Computed values

Rh3Cu2Pd in P-62m, #189 was studied in PET-OMat-S (machine-learned potential), where its volume per atom equals 13.7 Å³/atom.